## Y2TiAlN4 in No. 111
PBEsol results
density ρ: 4.512 g/cm3
average nearest-neighbor distance: 2.036 Å
lattice constant a: 4.850 Å
c lattice constant: 4.830 Å
mean bond length at the Y site for 4-fold coordination: 2.243 Å
mean bond length at the Ti site for 4-fold coordination: 1.973 Å

## HfTa3Nb2N6 in No. 8
PBE results
density ρ: 12.47 g/cm3
average nearest-neighbor distance: 2.192 Å
lattice constant a: 16.28 Å
b: 3.117 Å
c lattice constant: 5.503 Å
angle between the a and c axes of the conventional cell: 109.1 deg

## NaLi5CdCl8 in No. 71
PBE results
density ρ: 2.521 g/cm3
average nearest-neighbor distance: 2.616 Å
lattice constant a: 7.447 Å
b: 7.562 Å
c lattice constant: 10.62 Å
mean bond length at the Na site for 6-fold coordination: 2.735 Å

## TlAg in No. 221
PBEsol results
density ρ: 11.93 g/cm3
average nearest-neighbor distance: 3.045 Å
mean bond length at the Tl site for 8-fold coordination: 3.045 Å
mean bond length at the Ag site for 8-fold coordination: 3.045 Å

## Nb3Mn8Al in No. 156
PBE results
density ρ: 8.012 g/cm3
average nearest-neighbor distance: 2.471 Å
lattice constant a: 4.765 Å
c lattice constant: 7.855 Å
mean bond length at the Nb site for 16-fold coordination: 2.836 Å

## YSc3Pt4Bi4 in No. 215
PBEsol results
density ρ: 11.12 g/cm3
average nearest-neighbor distance: 2.797 Å
lattice constant a: 6.500 Å
mean bond length at the Y site for 4-fold coordination: 2.867 Å
mean bond length at the Sc site for 4-fold coordination: 2.798 Å

## ordered In0.5Al0.5N in No. 26
LDA results
density ρ: 5.648 g/cm3
average nearest-neighbor distance: 1.945 Å
lattice constant a: 3.271 Å
b: 5.716 Å
c lattice constant: 5.339 Å
mean bond length at the Al site for 4-fold coordination: 1.897 Å

## Na8Tl2Cl3F5Br2 in No. 6
PBEsol results
density ρ: 3.954 g/cm3
average nearest-neighbor distance: 2.467 Å
lattice constant a: 6.466 Å
b: 3.685 Å
c lattice constant: 17.10 Å
angle between the a and c axes of the conventional cell: 100.4 deg